crystal; symmetry; method; result
TiAl3-type VPd3; -; r2SCAN; "mean Bader charge (V) 1.28 e; mean Bader charge (Pd) -0.43 e"
Li3CeCl7; Cm; r2SCAN+rVV10; "mean Bader charge (Li) 0.91 e; mean Bader charge (Ce) 2.23 e; mean Bader charge (Cl) -0.71 e"
V5Cr4Al; P4/mmm, tetragonal; r2SCAN; "mean Bader charge (V) 0.41 e; mean Bader charge (Cr) -0.45 e; mean Bader charge (Al) -0.23 e"
Rb3UI2Cl6; C2/m, monoclinic; r2SCAN+U; "mean Bader charge (Rb) 0.87 e; mean Bader charge (U) 2.53 e; mean Bader charge (I) -0.78 e; mean Bader charge (Cl) -0.60 e"
Pd6CuSn; P4/mmm; r2SCAN; "mean Bader charge (Pd) -0.20 e; mean Bader charge (Cu) 0.29 e; mean Bader charge (Sn) 0.91 e"
C12H21NO4; P1, triclinic; r2SCAN+rVV10; "mean Bader charge (C) 0.42 e; mean Bader charge (H) 0.05 e; mean Bader charge (O) -1.19 e; mean Bader charge (N) -1.30 e"
Sc2AuSi3; Fmmm, orthorhombic; r2SCAN; "mean Bader charge (Sc) 1.58 e; mean Bader charge (Au) -2.03 e; mean Bader charge (Si) -0.38 e"
Mn4CrSe8; R-3m; r2SCAN; "mean Bader charge (Mn) 1.19 e; mean Bader charge (Cr) 1.24 e; mean Bader charge (Se) -0.75 e"
CuAu3; I4/mmm, tetragonal; r2SCAN; "mean Bader charge (Cu) 0.43 e; mean Bader charge (Au) -0.14 e"
Ag5SbO4; C2/m, monoclinic; r2SCAN; "mean Bader charge (Ag) 0.38 e; mean Bader charge (Sb) 2.94 e; mean Bader charge (O) -1.21 e"
YCo2P2; P-3m1, trigonal; r2SCAN; "mean Bader charge (Y) 1.72 e; mean Bader charge (Co) 0.07 e; mean Bader charge (P) -0.92 e"
Ni4PtIn; F-43m; r2SCAN; "mean Bader charge (Ni) -0.05 e; mean Bader charge (Pt) -0.69 e; mean Bader charge (In) 0.87 e"
Rb2ZnP2Se6; P-1, triclinic; r2SCAN+rVV10; "mean Bader charge (Rb) 0.83 e; mean Bader charge (Zn) 0.79 e; mean Bader charge (P) 0.42 e; mean Bader charge (Se) -0.55 e"
Bi2TeSeBr2; P3m1, trigonal; r2SCAN+rVV10; "mean Bader charge (Bi) 1.11 e; mean Bader charge (Te) -0.41 e; mean Bader charge (Se) -0.65 e; mean Bader charge (Br) -0.58 e"
AgAu3Zn4; R-3m, rhombohedral; r2SCAN; "mean Bader charge (Ag) -0.10 e; mean Bader charge (Au) -0.71 e; mean Bader charge (Zn) 0.56 e"
YbCdPb; P-62m, hexagonal; r2SCAN; "mean Bader charge (Yb) 1.33 e; mean Bader charge (Cd) -0.15 e; mean Bader charge (Pb) -1.18 e"